First-principles data

Crystal & Space group & Theory & Result \\
\hline
Ca2Pd3Al9 & C2/c & r2SCAN & zz component of the Ca electric-field-gradient tensor in its principal axis system -0.13 ×10²¹ V/m²; η of the EFG at Ca 0.89; magnitude of C$_{Q}$(Ca) 0.123 MHz; highest zero-field quadrupole resonance frequency of the Ca nuclei 0.024 MHz \\
uranium manganese antimonide (U$_{3}$MnSb$_{5}$) & P6$_{3}$/mcm & r2SCAN & average Bader volume per U atom 22.8 Å3; average Bader volume per Mn atom 13.7 Å3; average Bader volume per Sb atom 29.8 Å3 \\
Tl$_{6}$I$_{5}$Br & C2/m & r²SCAN shifted to the HSE06 gap + spin-orbit coupling & index of refraction at 589 nm along a principal axis tilted 41° from a 2.75; n at 589 nm along the indicatrix axis 21° from the crystallographic c axis 2.76; real part of the refractive index for E ∥ b at 589 nm 2.77 \\
lanthanum platinum copper germanide (La$_{2}$PtCu$_{3}$Ge$_{4}$) & P$\bar{4}$m2 & r2SCAN & interband part of Im ε(ω) at a photon energy of 0.5 eV 79; interband part of Im ε(ω) at a photon energy of 0.75 eV 39; interband part of Im ε(ω) at a photon energy of 1 eV 27; interband part of Im ε(ω) at a photon energy of 1.25 eV 20; interband part of Im ε(ω) at a photon energy of 1.5 eV 19; interband part of Im ε(ω) at a photon energy of 2 eV 16 \\